First-principles data

ωB97M-V//PBE0-D3(BJ) gives the gas-phase reaction Rh(MeCp)(chd) → Rh(chd) + MeCp (chd: 1,3-cyclohexadiene) (remark: not checked against measurements; unsure, as CCSD(T) disagrees; a structure keeps a stray imaginary mode) a ΔH_rxn at 298 K of 429.2 kJ/mol.